Relaxed structures from a DFT study of these cases:
- the reaction Cu* + CH3CN(g) → Cu(CH3CN)* at a top Cu atom (originally bonded to 3 Cl) on CuCl(110)
- the reaction Cu(CH3CN)* + Cl* → Cu vacancy + CuCl(CH3CN)(g) at a top Cu atom (originally bonded to 3 Cl) on CuCl(110)
- the reaction Cu* + Cl* → Cu vacancy + CuCl(g) at a top Cu atom (originally bonded to 3 Cl) on CuCl(110)
- the reaction Cu* + Cl* + CH3CN(g) → Cu vacancy + CuCl(CH3CN)(g) at a top Cu atom (originally bonded to 3 Cl) on CuCl(110)
- the etch reaction CuCl(s) + CH3CN(g) → CuCl(CH3CN)(g) of bulk CuCl (F-43m)
- a top Cu atom (originally bonded to 3 Cl) carrying 1 CH3CN on CuCl(110)

They can include metastable forms and reference structures, such as a clean host or a free molecule. Learned potentials proposed many of the starting structures, and made any amorphous part.

A slab (2 C, 40 Cl, 40 Cu, 3 H and 1 N atoms), relaxed in r2SCAN+rVV10 with the first 32 atoms held:
86
Lattice="13.0353 0 0 -4.3451 12.2898 0 0 0 27.5" pbc="T T F"
Cl 12.092 0.632 6
Cl 7.573 3.756 6.148
Cl -0.889 9.803 6.06
Cl 0.627 3.82 6.333
Cl 3.107 6.953 6.313
Cl 5.099 0.715 6.448
Cl 9.608 7.147 6.45
Cl 5.309 10.296 6.463
Cu 8.016 5.711 7.099
Cu 1.366 5.764 7.077
Cu 10.294 0.225 7.222
Cu 11.758 2.483 7.181
Cu 5.871 2.699 7.224
Cu 3.611 8.974 7.188
Cu -2.691 9.455 7.328
Cu -1.094 11.67 7.266
Cu 2.145 3.43 7.918
Cu 6.045 8.844 7.964
Cu 6.531 0.424 8.143
Cu -1.965 7.074 8.071
Cl 1.945 0.923 8.221
Cl 4.275 4.064 8.2
Cu 4.342 6.754 8.201
Cu 12.612 0.35 8.257
Cu 8.169 3.28 8.26
Cl 10.572 4.003 8.264
Cu -0.366 9.421 8.283
Cl 8.449 10.142 8.255
Cl 1.986 10.181 8.281
Cl 8.697 0.835 8.622
Cl 6.624 6.789 8.587
Cl 0.17 7.002 8.607
Cu 11.822 2.812 9.722
Cu 5.519 2.907 9.73
Cu 3.309 9.013 9.708
Cu -3.211 9.329 9.861
Cu -1.228 12.204 9.872
Cl 0.992 3.749 10.05
Cl 5.435 9.909 10.133
Cl 5.338 0.689 10.228
Cl 9.85 6.971 10.179
Cl 3.252 6.821 10.278
Cl 11.856 0.643 10.376
Cl 7.586 3.812 10.37
Cl -1.059 9.971 10.387
Cu 1.08 5.946 10.689
Cu 5.29 12.103 10.728
Cu 7.856 6.08 10.813
Cl 2.203 0.852 11.93
Cl 4.421 3.721 11.868
Cl 11.039 3.892 11.885
Cl 2.281 9.931 11.885
Cl 8.631 9.973 11.952
Cu 2.135 3.662 12.059
Cl 6.329 7 12.244
Cl -0.174 7.08 12.231
Cu 6.278 9.473 12.195
Cl 8.413 0.829 12.304
Cu 10.491 6.267 12.272
Cu 1.747 12.157 12.319
Cu 0.139 0.241 12.439
Cu 8.892 3.98 12.396
Cu 3.923 5.824 12.416
Cu 0.164 9.672 12.538
Cu 1.492 5.847 13.205
Cu 9.704 8.556 13.246
Cu -0.73 2.568 13.275
Cu 8.167 6.279 13.331
Cu 3.942 9.388 13.254
Cu 5.364 11.602 13.256
Cu -0.661 11.986 13.288
Cl 11.672 0.593 14.032
Cu 5.324 3.28 14.031
Cl 1 3.787 14.036
Cl 3.163 7.184 14.015
Cl -1.442 10.001 14.022
Cl 5.339 0.925 14.148
Cl 7.507 4.068 14.098
Cl 10.02 6.781 14.501
Cl 5.76 9.759 14.453
N 4.263 4.008 15.38
C 3.517 4.5 16.107
H 1.905 5.766 16.411
C 2.566 5.121 16.993
H 1.969 4.359 17.494
H 3.084 5.725 17.738

A slab (2 C, 40 Cl, 40 Cu, 3 H and 1 N atoms), relaxed in r2SCAN+rVV10 with the first 32 atoms held:
86
Lattice="13.0353 0 0 -4.3451 12.2898 0 0 0 27.5" pbc="T T F"
Cl 12.092 0.632 6
Cl 7.573 3.756 6.148
Cl -0.889 9.803 6.06
Cl 0.627 3.82 6.333
Cl 3.107 6.953 6.313
Cl 5.099 0.715 6.448
Cl 9.608 7.147 6.45
Cl 5.309 10.296 6.463
Cu 8.016 5.711 7.099
Cu 1.366 5.764 7.077
Cu 10.294 0.225 7.222
Cu 11.758 2.483 7.181
Cu 5.871 2.699 7.224
Cu 3.611 8.974 7.188
Cu -2.691 9.455 7.328
Cu -1.094 11.67 7.266
Cu 2.145 3.43 7.918
Cu 6.045 8.844 7.964
Cu 6.531 0.424 8.143
Cu -1.965 7.074 8.071
Cl 1.945 0.923 8.221
Cl 4.275 4.064 8.2
Cu 4.342 6.754 8.201
Cu 12.612 0.35 8.257
Cu 8.169 3.28 8.26
Cl 10.572 4.003 8.264
Cu -0.366 9.421 8.283
Cl 8.449 10.142 8.255
Cl 1.986 10.181 8.281
Cl 8.697 0.835 8.622
Cl 6.624 6.789 8.587
Cl 0.17 7.002 8.607
Cu 11.818 2.796 9.719
Cu 5.459 2.857 9.728
Cu 3.25 8.963 9.706
Cu 3.265 0.099 9.885
Cu -3.234 9.311 9.864
Cl 0.995 3.719 10.057
Cl 5.383 9.907 10.15
Cl 9.838 6.979 10.177
Cl 5.462 0.672 10.264
Cl 7.547 3.864 10.338
Cl 3.257 6.787 10.277
Cl -1.113 10.048 10.348
Cl 11.839 0.626 10.363
Cu 1.103 5.91 10.69
Cu 5.086 12.047 10.74
Cu 7.825 6.118 10.823
Cl 2.085 9.845 11.845
Cl 4.439 3.701 11.883
Cl 11.039 3.923 11.867
Cl 2.232 0.856 11.958
Cl 8.592 9.963 11.963
Cu 2.167 3.644 12.072
Cl -0.2 7.022 12.218
Cu 6.233 9.507 12.224
Cu 0.128 0.236 12.343
Cl 8.754 1.232 12.291
Cu 10.435 6.276 12.278
Cl 6.302 7.036 12.259
Cu 8.871 4.031 12.36
Cu 3.919 5.791 12.432
Cu -0.125 9.422 12.427
Cu 2.858 11.901 12.377
Cu -0.795 2.537 13.228
Cu 1.511 5.824 13.227
Cu 3.809 9.573 13.202
Cu 5.349 11.705 13.248
Cu -0.666 11.895 13.234
Cu 8.126 6.29 13.344
Cu 9.698 8.579 13.272
Cl 5.597 0.584 13.83
Cl 11.737 0.549 14.041
Cu 5.427 2.868 13.977
Cl 0.949 3.769 14.003
Cl 3.151 7.2 13.983
Cl 7.466 4.057 14.063
Cl -1.486 9.994 14.093
Cl 5.611 9.819 14.443
Cl 9.987 6.773 14.505
N 4.324 3.625 15.287
C 3.614 4.185 16.002
H 2.631 5.926 16.554
H 1.742 4.422 16.872
C 2.726 4.892 16.889
H 3.12 4.875 17.905

A slab (2 C, 40 Cl, 40 Cu, 3 H and 1 N atoms), relaxed in r2SCAN+rVV10 with the first 32 atoms held:
86
Lattice="13.0353 0 0 -4.3451 12.2898 0 0 0 27.5" pbc="T T F"
Cl 12.092 0.632 6
Cl 7.573 3.756 6.148
Cl -0.889 9.803 6.06
Cl 0.627 3.82 6.333
Cl 3.107 6.953 6.313
Cl 5.099 0.715 6.448
Cl 9.608 7.147 6.45
Cl 5.309 10.296 6.463
Cu 8.016 5.711 7.099
Cu 1.366 5.764 7.077
Cu 10.294 0.225 7.222
Cu 11.758 2.483 7.181
Cu 5.871 2.699 7.224
Cu 3.611 8.974 7.188
Cu -2.691 9.455 7.328
Cu -1.094 11.67 7.266
Cu 2.145 3.43 7.918
Cu 6.045 8.844 7.964
Cu 6.531 0.424 8.143
Cu -1.965 7.074 8.071
Cl 1.945 0.923 8.221
Cl 4.275 4.064 8.2
Cu 4.342 6.754 8.201
Cu 12.612 0.35 8.257
Cu 8.169 3.28 8.26
Cl 10.572 4.003 8.264
Cu -0.366 9.421 8.283
Cl 8.449 10.142 8.255
Cl 1.986 10.181 8.281
Cl 8.697 0.835 8.622
Cl 6.624 6.789 8.587
Cl 0.17 7.002 8.607
Cu 11.82 2.828 9.722
Cu 3.268 8.999 9.721
Cu 5.474 2.975 9.797
Cu -3.201 9.334 9.854
Cu -1.233 12.178 9.853
Cl 0.969 3.737 10.057
Cl 5.429 9.893 10.122
Cl 5.33 0.698 10.2
Cl 9.86 6.974 10.18
Cl 3.282 6.813 10.285
Cl 11.877 0.658 10.381
Cl 7.605 3.776 10.379
Cl -1.048 9.955 10.397
Cu 1.141 5.93 10.698
Cu 5.342 12.099 10.658
Cu 7.871 6.018 10.769
Cl 2.229 0.801 11.938
Cl 4.405 3.654 11.879
Cl 10.994 3.889 11.937
Cl 2.291 9.94 11.885
Cl 8.659 9.971 11.963
Cu 2.15 3.653 12.054
Cl 8.417 0.806 12.239
Cl 6.38 7.001 12.215
Cl -0.145 7.069 12.231
Cu 6.304 9.44 12.158
Cu 1.695 12.259 12.249
Cu 10.579 6.285 12.26
Cu 0.159 0.214 12.428
Cu 3.885 5.701 12.448
Cu 8.887 4.122 12.532
Cu 0.17 9.649 12.521
Cu 1.486 5.821 13.24
Cu 8.272 6.535 13.236
Cu 3.945 9.304 13.225
Cu 5.345 11.547 13.182
Cu -0.687 2.566 13.278
Cu 9.853 8.629 13.264
Cu -0.621 12.002 13.258
Cl 11.654 0.582 13.984
Cl 7.278 4.055 14.006
Cl 3.213 7.142 13.99
Cl 1.032 3.754 14.051
Cl -1.38 9.988 14.068
Cl 5.485 0.657 14.304
Cl 5.766 9.737 14.427
Cl 10.045 6.783 14.509
Cu 7.556 1.969 14.595
N 8.574 0.946 15.737
C 9.278 0.327 16.408
H 6.788 11.75 16.702
C 5.838 11.855 17.229
H 5.427 10.864 17.42
H 10.349 0.08 18.176

A slab (2 C, 40 Cl, 40 Cu, 3 H and 1 N atoms), relaxed in r2SCAN+rVV10 with the first 32 atoms held:
86
Lattice="13.0353 0 0 -4.3451 12.2898 0 0 0 27.5" pbc="T T F"
Cl 12.092 0.632 6
Cl 7.573 3.756 6.148
Cl -0.889 9.803 6.06
Cl 0.627 3.82 6.333
Cl 3.107 6.953 6.313
Cl 5.099 0.715 6.448
Cl 9.608 7.147 6.45
Cl 5.309 10.296 6.463
Cu 8.016 5.711 7.099
Cu 1.366 5.764 7.077
Cu 10.294 0.225 7.222
Cu 11.758 2.483 7.181
Cu 5.871 2.699 7.224
Cu 3.611 8.974 7.188
Cu -2.691 9.455 7.328
Cu -1.094 11.67 7.266
Cu 2.145 3.43 7.918
Cu 6.045 8.844 7.964
Cu 6.531 0.424 8.143
Cu -1.965 7.074 8.071
Cl 1.945 0.923 8.221
Cl 4.275 4.064 8.2
Cu 4.342 6.754 8.201
Cu 12.612 0.35 8.257
Cu 8.169 3.28 8.26
Cl 10.572 4.003 8.264
Cu -0.366 9.421 8.283
Cl 8.449 10.142 8.255
Cl 1.986 10.181 8.281
Cl 8.697 0.835 8.622
Cl 6.624 6.789 8.587
Cl 0.17 7.002 8.607
Cu 11.822 2.829 9.721
Cu 3.272 9 9.72
Cu 5.471 2.973 9.797
Cu -3.197 9.338 9.852
Cu -1.239 12.17 9.85
Cl 0.968 3.739 10.056
Cl 5.431 9.894 10.122
Cl 5.328 0.695 10.202
Cl 9.861 6.976 10.18
Cl 3.281 6.812 10.285
Cl 11.875 0.66 10.381
Cl 7.603 3.774 10.378
Cl -1.044 9.952 10.4
Cu 1.137 5.931 10.7
Cu 5.341 12.1 10.659
Cu 7.874 6.015 10.768
Cl 2.222 0.803 11.934
Cl 4.4 3.649 11.88
Cl 10.994 3.89 11.939
Cl 2.296 9.939 11.884
Cl 8.659 9.974 11.962
Cu 2.142 3.646 12.057
Cl 8.414 0.803 12.241
Cl 6.383 7.002 12.214
Cl -0.146 7.071 12.233
Cu 6.303 9.437 12.159
Cu 10.584 6.288 12.258
Cu 1.694 12.266 12.251
Cu 0.153 0.207 12.428
Cu 3.871 5.695 12.441
Cu 8.887 4.128 12.534
Cu 0.181 9.675 12.533
Cu 1.477 5.816 13.241
Cu 8.276 6.546 13.232
Cu 3.945 9.297 13.228
Cu 5.342 11.543 13.182
Cu -0.688 2.563 13.279
Cu 9.859 8.636 13.264
Cu -0.623 12.024 13.255
Cl 11.65 0.581 13.986
Cl 7.276 4.054 14.004
Cl 3.21 7.137 13.988
Cl 1.031 3.75 14.056
Cl -1.381 9.999 14.065
Cl 5.492 0.641 14.317
Cl 5.765 9.735 14.429
Cl 10.047 6.787 14.508
Cu 7.565 1.972 14.595
N 8.578 0.947 15.738
C 9.28 0.327 16.41
H 6.783 11.736 16.706
C 5.834 11.85 17.233
H 5.415 10.862 17.425
H 10.35 0.075 18.179

A molecule (2 C, 1 Cl, 1 Cu, 3 H and 1 N atoms), relaxed in r2SCAN+rVV10:
8
pbc="F F F"
Cu 0.045 2.441 1.046
Cl 0.079 4.319 1.854
N 0.015 0.811 0.347
C -0.005 -0.249 -0.107
C -0.029 -1.573 -0.675
H 0.401 -1.558 -1.677
H -1.055 -1.935 -0.736
H 0.55 -2.257 -0.053
